Simulation summary

Si(100)-(2×1) with every dimer capped by one OH and one H, the OH groups aligned on one side of the row, surface Si atom (bonded to 3 Si, and to Si of the adsorbate; 1.5 Å below the adsorbate-free surface's top heavy atom) beside reacted SiH2 (turned into H3OSi (with OH from the slab, on Si)), coverage 0.85 per nm² / PBEsol ΔSCF on r2SCAN+rVV10 geometries (remark: its lab check passed, but had no case like this; the surface is metastable, as it has a lower form; other products may be lower) / BE(Si 2p3/2) relative to E_vac of the surface prior to adsorption (single-line experimental calibration): 103.71 eV / Si 2p3/2 binding energy shift relative to the substrate peak: 0.00 eV